{"compound": "diffusion of Mo along the (11-23)[1-100] symmetric tilt GB in hcp Ru", "method": "r2SCAN", "remark": "this method missed its lab check", "segregation energy relative to the most stable site in bulk Ru (negative = favourable) [eV]": -0.34}
{"compound": "Ta diffusion along the coincident-site Ru(0001)/TiN(111) heterointerface (N-terminated TiN)", "system": "matched at 16:13 surface cells, rotated by 13.9°, TiN strained by 0.3% and 0.3%", "method": "PBEsol", "remark": "the same calculation in r2SCAN missed its lab check; an idealized interface", "segregation energy relative to the most stable site in bulk Ru (negative = favourable) [eV]": -1.98}